Simulation summary

crystal, space group, theory, remark, calculated least direct gap [eV]
CsErSe₂, R3̄m, r2SCAN+rVV10, 4f levels left out, 2.89
NaLi₂RhF₆, R3, r²SCAN, -, 2.80